Computed values

Within LDA on r²SCAN+rVV10 geometries, a freestanding (010)-oriented HfO2 thin film 2 cation layers thick, cut from the ferroelectric orthorhombic Pca2_1 phase (P ∥ c, 2 × (O → 2 F) per face, 26 Å² cell) (remark: not checked against measurements) is found to have an energy of the crystal that it was cut from relative to the bulk monoclinic (P21/c) phase of 48.6 meV per cation.